Relaxed structures from a DFT study of a free-standing (100) film of 6 cation layers cut from cubic (Fm-3m) HfO2; with 2 H2O taken up on each face per 25 Å² cell

They can include metastable forms, forms that only their symmetry keeps from distorting, and reference structures, such as a clean host or a free molecule. Many lattices were held, and may come from another functional. Learned potentials proposed many of the starting structures, and made any amorphous part.

A film (8 H, 12 Hf and 28 O atoms), relaxed in r2SCAN+rVV10:
48
Lattice="5.0398 0 0 0 5.0398 0 0 0 32.4" pbc="T T F"
H 4.321 1.251 6.99
O 4.21 0.496 7.567
H 4.157 3.747 7.716
H 2.725 4.917 7.969
H 0.682 2.419 8.168
O 1.394 1.759 8.352
O 2.087 4.35 8.475
O 4.421 3.351 8.563
Hf 0.364 0.157 9.274
Hf 2.662 2.721 9.712
O 4.094 1.362 10.269
O 1.108 3.744 10.722
O 1.503 1.222 10.9
O 3.641 3.757 11.256
Hf 5.026 2.307 11.919
Hf 2.279 4.863 12.277
O 3.377 1.509 12.864
O 0.93 3.587 13.31
O 0.949 1.065 13.501
O 3.326 4.089 13.982
Hf 2.331 2.311 14.539
Hf 4.995 4.838 14.881
O 4.01 1.598 15.433
O 1.336 3.583 15.914
O 1.339 1.059 16.109
O 4.009 4.124 16.622
Hf 5.016 2.32 17.158
Hf 2.315 4.841 17.489
O 3.313 1.614 18.026
O 0.955 3.589 18.519
O 0.95 1.063 18.727
O 3.315 4.141 19.255
Hf 2.326 2.325 19.767
Hf 4.995 4.87 20.106
O 4.031 1.638 20.64
O 1.318 3.615 21.087
O 1.365 1.077 21.35
O 4.038 4.166 21.952
Hf 0.034 2.362 22.403
Hf 2.286 4.833 22.726
O 3.314 1.655 23.297
H 2.617 2.327 23.523
O 1.33 3.34 23.623
O 0.74 0.852 23.915
H 4.482 4.959 24.445
H 1.036 1.513 24.554
O 3.659 4.4 24.579
H 3.26 4.668 25.41

A film (8 H, 12 Hf and 28 O atoms), relaxed in r2SCAN+rVV10:
48
Lattice="5.0398 0 0 0 5.0398 0 0 0 30.8" pbc="T T F"
H 1.331 1.284 7.02
H 1.242 3.804 7.018
H 4.804 2.385 7.72
H 2.81 4.904 7.721
O 1.625 0.905 7.852
O 0.949 3.425 7.85
O 4.158 1.674 7.951
O 3.456 4.193 7.951
Hf 5.032 0.038 9.069
Hf 2.581 2.559 9.069
O 3.682 1.096 10.329
O 1.172 1.471 10.275
O 3.932 3.617 10.33
O 1.403 3.991 10.273
Hf 0.029 2.513 11.601
Hf 2.54 5.034 11.601
O 1.314 1.055 12.861
O 3.841 1.466 12.879
O 1.251 3.576 12.863
O 3.763 3.985 12.882
Hf 0.02 0.003 14.126
Hf 2.544 2.521 14.127
O 3.798 1.052 15.394
O 1.277 1.465 15.387
O 3.791 3.574 15.405
O 1.272 3.983 15.396
Hf 0.018 2.515 16.663
Hf 2.538 5.037 16.663
O 1.223 1.053 17.903
O 3.743 1.461 17.905
O 1.307 3.578 17.926
O 3.826 3.976 17.93
Hf 2.535 2.519 19.188
Hf 0.014 5.037 19.188
O 3.892 1.083 20.459
O 1.372 1.432 20.458
O 3.606 3.614 20.522
O 1.086 3.94 20.52
Hf 2.475 0.032 21.72
Hf 4.995 2.483 21.72
O 0.849 0.895 22.836
O 3.369 1.619 22.837
O 1.591 3.425 22.935
O 4.111 4.129 22.937
H 0.137 0.247 23.06
H 2.657 2.267 23.06
H 1.236 3.709 23.781
H 3.756 3.844 23.782

A film (8 H, 12 Hf and 28 O atoms), relaxed in r2SCAN+rVV10:
48
Lattice="5.0398 0 0 0 5.0398 0 0 0 30.6" pbc="T T F"
H 4.092 3.429 6.984
H 1.572 4.132 6.984
H 3.275 0.839 7.328
H 0.756 1.682 7.327
O 0.997 3.534 7.48
O 3.517 4.027 7.48
O 1.303 1.12 7.896
O 3.822 1.401 7.897
Hf 2.433 2.676 8.865
Hf 4.953 4.885 8.865
O 4.266 3.164 9.824
O 1.747 4.398 9.824
O 4.269 0.641 10.607
O 1.748 1.881 10.607
Hf 2.424 0.156 11.573
Hf 4.944 2.366 11.573
O 1.173 3.734 12.551
O 3.693 3.829 12.551
O 1.172 1.214 12.964
O 3.692 1.309 12.964
Hf 2.423 2.677 13.942
Hf 4.943 4.886 13.942
O 4.263 3.163 14.915
O 1.743 4.399 14.915
O 4.263 0.643 15.685
O 1.743 1.879 15.685
Hf 2.423 0.157 16.658
Hf 4.943 2.366 16.658
O 1.172 3.734 17.635
O 3.692 3.829 17.635
O 1.174 1.214 18.048
O 3.693 1.309 18.048
Hf 2.424 2.676 19.027
Hf 4.944 4.886 19.027
O 4.269 3.16 19.992
O 1.749 4.401 19.992
O 4.267 0.644 20.776
O 1.747 1.878 20.776
Hf 2.434 0.157 21.735
Hf 4.954 2.366 21.734
O 1.303 3.641 22.702
O 3.823 3.921 22.702
O 0.997 1.014 23.12
O 3.517 1.507 23.12
H 3.276 3.359 23.271
H 0.756 4.202 23.271
H 4.092 0.909 23.615
H 1.571 1.612 23.616

A film (8 H, 12 Hf and 28 O atoms), relaxed in r2SCAN+rVV10:
48
Lattice="5.0398 0 0 0 5.0398 0 0 0 30.8" pbc="T T F"
H 1.205 1.24 7.023
H 1.291 3.76 7.026
H 2.771 0.139 7.727
H 4.764 2.659 7.726
O 0.91 1.619 7.854
O 1.586 4.139 7.857
O 3.417 0.85 7.958
O 4.118 3.37 7.958
Hf 2.541 2.486 9.075
Hf 4.993 5.006 9.075
O 1.36 1.055 10.277
O 3.889 1.429 10.335
O 1.134 3.576 10.281
O 3.644 3.949 10.335
Hf 2.502 0.015 11.605
Hf 5.028 2.536 11.606
O 3.731 1.067 12.881
O 1.22 1.476 12.861
O 3.801 3.587 12.884
O 1.274 3.995 12.867
Hf 5.022 0.011 14.129
Hf 2.506 2.529 14.129
O 1.242 1.07 15.389
O 3.761 1.479 15.397
O 1.26 3.592 15.4
O 3.781 3.997 15.407
Hf 2.506 0.016 16.662
Hf 5.028 2.534 16.662
O 3.824 1.072 17.904
O 1.305 1.475 17.901
O 3.73 3.596 17.926
O 1.211 3.99 17.924
Hf 5.025 0.007 19.186
Hf 2.509 2.532 19.186
O 1.146 1.094 20.456
O 3.665 1.44 20.457
O 1.431 3.625 20.517
O 3.951 3.948 20.516
Hf 2.562 0.041 21.715
Hf 0.043 2.491 21.715
O 4.188 0.903 22.832
O 1.667 1.627 22.833
O 3.445 3.433 22.929
O 0.925 4.137 22.932
H 4.9 0.255 23.056
H 2.381 2.275 23.055
H 3.799 3.715 23.776
H 1.28 3.852 23.777
